Calculated properties

compound; case; functional; remark; minimum bond distance r_min(Hf–F) [Å]; longest Hf–F bond length [Å]; minimum bond distance r_min(Hf–O) [Å]; longest Hf–O bond length [Å]
fluorinated m-HfO₂(1̄11) slab with 18.3 F atoms per nm² of surface; "surface Hf atom (bonded to 4 F and 4 O; 2.2 Å below the adsorbate-free surface's top heavy atom) beside intact adsorbed W(CO)6, coverage 0.76 per nm²"; r²SCAN+rVV10; "the surface is metastable, as it has a lower form; a bond of the surface opens"; 1.89; 2.23; 2.10; 2.40